DFT results

Ni(dmap)2 adsorbed on Ni/Si-terminated NiSi(010) (axes b < a < c), dmap: 1-dimethylamino-2-propoxide
functional: rev-vdW-DF2
remark: some starts fell apart, so it may be short-lived
shortest bond from adsorbate Ni to surface Si: 2.27 Å
shortest bond from adsorbate Ni to surface Ni: 2.71 Å
shortest bond from adsorbate O to surface Si: 1.77 Å
longest C-C bond length within the adsorbate: 1.53 Å
longest Ni-O bond length within the adsorbate: 2.00 Å
C-O bond length within the adsorbate: 1.46 Å

Ni(CH2CHCH) adsorbed on Ni-terminated δ-Ni2Si(100) (axes b < a < c) precovered with 8.6 SiCl per nm², 1.05 nm² cell
functional: rev-vdW-DF2
remark: the layer rearranges into a higher form than its reference, and a lower one may exist; the layer has a lower arrangement that the search missed
shortest bond from adsorbate Ni to surface Si: 2.37 Å
shortest bond from adsorbate Ni to surface Ni: 2.40 Å
shortest bond from adsorbate C to surface Si: 1.88 Å
shortest bond from adsorbate C to surface Ni: 2.11 Å
longest Ni-C bond length within the adsorbate: 2.25 Å
longest C-H bond length within the adsorbate: 1.10 Å